- monoclinic InCuSeS (#5), P1 order with 50% unlike pairs: HSE (remark: doubtful: it includes the strain energy of another functional's geometry) energy relative to the Cc order 76.35 meV/atom